First-principles data

Within transition-state theory on r²SCAN+rVV10, trimethylaluminium adsorbed on a full inhibitor layer of (dimethylamino)trimethylsilane (bound by SiMe3(NMe2) → SiC5H14N* + ½ H2; 1.9 per nm²), less one molecule per cell, on clean Ru(0001) (1.57 nm² periodic slab model) (remark: not checked against measurements; with estimated vibrations) is found to have a Arrhenius activation energy of molecular desorption (250 °C) of 1.96 eV, a log10 of the prefactor of molecular desorption in s⁻¹ (250 °C) of 18.5, a log10 of the rate constant of molecular desorption in s⁻¹ (150 °C) of -4.9, a log10 of the rate constant of molecular desorption in s⁻¹ (250 °C) of -0.4 and a log10 of the rate constant of molecular desorption in s⁻¹ (350 °C) of 2.6.